r2SCAN predicts that La2Al4H (P-4m2) has a ΔHf of -0.51 eV per atom.

r2SCAN gives CIPS (CuInP2S6) (Cc) a volume of 20.8 A^3/atom.

HSE06 gives scheelite hafnium germanate a computed energy band gap of 6.21 eV.

r2SCAN gives orthorhombic ThLaN2 (#59) a volume of 17.9 A^3/atom.

r2SCAN+rVV10 predicts that cubic TcTa (#221) has a net magnetization of 0.00 μB per atom.

PBE predicts that cubic IrLa(211) surface (#221) has an E_vac − EF of 2.80 eV.

G0W0@r2SCAN predicts that monoclinic Pb2TlCl7 (#11) has a computed Eg^G₀W₀ of 3.95 eV.

r2SCAN gives monoclinic NiCuBa2N2 (#11) a computed energy band gap of 0.23 eV.

r2SCAN+rVV10 gives hexagonal CsSb4O6Cl(0001) surface (#191) an ionization potential (IP) of 6.21 eV.

NEVPT2 predicts that CrVO4-type InPO4 (Cmcm) (ion: Cr3+, site: In) has an E(⁴T_2) of Cr³⁺ of 1.69 eV and a position of the Cr³⁺ ⁴T_1(⁴F) absorption band of 2.74 eV.

PBEsol gives Ir on BO2-terminated BaZrO3 under −2% strain with Sr and Ti in the oxide surface region an ideal work of separation of 3.31 J/m^2.

r2SCAN predicts that tetragonal Au2Hf (#139) has a volume of 18.4 A^3/atom.